Simulation summary

formula	symmetry	system	theory	remark	density of states N(E) averaged over approximately EF ± 0.2 eV [states/eV per atom]
BaTi2SnS6	P4/mmm	constrained to the PbTi2SnS6 lattice	PBEsol	-	0.280
WMo2AlN4	Cm	-	LDA	-	0.367
TiReTe4	P-6m2	-	SCAN	-	0.549
Cd4STe3	Pm	-	PBEsol	doubtful	0.024
Pd4GeSi	P-6m2	at 4.5 GPa	PBEsol	-	0.493
LiPdSi2	Cmcm	-	rev-vdW-DF2	-	0.399
TaNbP2	P3m1	-	vdW-DF-C09	doubtful	0.416
theta-TaN	P-6m2	-	WC	-	0.036